Computed values

| Crystal | Symmetry | Theory | E_form [eV/atom] |
|---|---|---|---|
| Sn₃GeS₆Se₂ | #1 | r²SCAN+D3(BJ) | -0.46 |